Formula & Space group & Theory & Result \\
\hline
rhombohedral NaRhSe$_2$ & R$\bar{3}$m & LDA & calculated direct band gap 0.662 eV \\
rhombohedral CsZnCdBO$_3$Cl$_2$ & R3 & r2SCAN+D3(BJ) & one-third of the trace of the high-frequency dielectric tensor 2.438; directionally averaged long-wavelength refractive index 1.561; birefringence n$_∥$ − n$_⊥$ relative to the optic axis -0.005 \\